DFT results

We ran DFT (PBEsol) on cubic Co₂ZrMg (space group Fm3̄m) and found that its formation energy is -0.19 eV/atom.

We ran DFT (r2SCAN) on monoclinic Cd₅SrSe₆ (space group C2/m) and found that its formation energy is -0.92 eV/atom.

When tetragonal ScYSe (space group P4/nmm) is calculated with SCAN (remark: doubtful: it includes the strain energy of another functional's geometry), the formation energy is -1.18 eV/atom.

We ran MACE-MPA-0 (machine-learned potential) on cubic Zn₇Fe (space group Fm3̄m) and found that its formation energy is 0.01 eV/atom.

We ran optB88-vdW on cubic ordered RbCd₀.₅Zn₀.₅F₃ (space group Fm3̄m) and found that its formation energy is -2.79 eV/atom.

We ran AM05 on tetragonal ordered LaNi₂Ga₀.₅Al₁.₅ (space group P4̄m2) and found that its formation energy is -0.51 eV/atom.

We ran PET-MAD-S 1.6 (machine-learned potential) on rhombohedral Cu₄CaP₂ (space group R3̄m) and found that its formation energy is -0.48 eV/atom.

When trigonal FeCr₂ (space group P3̄m1) is calculated with DFT (r2SCAN), the formation energy is 0.33 eV/atom.

When tetragonal ordered RbZn₀.₅Cd₀.₅As (space group P4̄m2) is calculated with hybrid DFT (HSE06), the formation energy is -0.47 eV/atom.

When monoclinic HfCaSiO₅ (space group C2/c) is calculated with MACE-MPA-0 (machine-learned potential), the formation energy is -3.39 eV/atom.

When trigonal ordered Sn₀.₂₅Ge₀.₂₅Si₀.₅O₂ (space group P3) is calculated with DFT (r2SCAN), the formation energy is -2.29 eV/atom.

When monoclinic C₆H₂₁BN₃P (space group Cc) is calculated with HSE06+D3(BJ), the formation energy is -0.19 eV/atom.